Simulation summary

compound & system & method & remark & result \\
\hline
the reaction Mo(C2H4)Br3* → MoBr3* + C2H4* on Mo(110) & - & rev-vdW-DF2 & this method missed its lab check; a lower path, on which other bonds change too, may exist; a reactant or product has no intact minimum; further bonds break past the saddle & activation barrier from the adsorbed reactant 0.86 eV \\
reaction Rh(C2H4)2(Cp)* → Rh(C2H4)(Cp)* + C2H4* on Rh(111) precovered with 5.7 NH per nm² & supercell area of 1.57 nm² & r²SCAN+rVV10//rev-vdW-DF2 & the same calculation in rev-vdW-DF2 missed its lab check on clean surfaces' barriers; the slab's lower magnetic state isn't used & activation barrier from the adsorbed reactant 1.68 eV; energy of the transition state relative to the gas-phase reactant 0.62 eV \\